DFT results

crystal; case; method; remark; ¹⁷O quadrupolar coupling constant C_Q [MHz]
InGaZnO4 quenched into the amorphous state at 270 K ps⁻¹; "O atom (bonded to 3 In and 1 Ga; 3.06 Å from the defect) at an O vacancy holding two H (charge +2; as one H on metal and a hydroxyl; the missing O was bonded to 2 In, 1 Ga and 1 Zn; nearest metals Ga at 1.7 Å, Zn at 2.2 Å, In at 2.3 Å, In at 2.3 Å and In at 3.7 Å)"; LAK on r2SCAN geometries; "such values missed their lab check; a learned potential made the glass"; 2.16